First-principles data

Compound & Symmetry & Functional & Result \\
\hline
VAu3 & P4/mmm & DFT-LDA & atomic volume 16 Å³ per atom \\
LiCu5Si2 & P21/m & r2SCAN meta-GGA & density 6.75 g/cm3; energy above the convex hull of competing phases 40 meV/atom; atomisation energy per atom 3.92 eV per atom; total density of states (TDOS) at EF 0.26 per eV per atom \\
LiCuFe2O4 & Pm & r2SCAN+U & atomic volume 11 Å³ per atom \\
K2NiMnCl6 & P21/m & r2SCAN+U+rVV10 & net magnetic moment μ 0.0 μB per atom \\
CaSnBr4 & P21/m & r2SCAN+rVV10 & density 4.57 g/cm3; atomisation energy per atom 3.47 eV per atom \\
KCuTe & P63/mmc & HSEsol & calculated Eg 1.6 eV \\
TiGe2O6 & P42/mnm & r2SCAN meta-GGA & shear modulus μ 137.1 GPa; Young's modulus of elasticity 347 GPa \\
SrSi3N4 & P31c & r2SCAN meta-GGA & density 3.81 g/cm3; atomisation energy per atom 5.51 eV per atom \\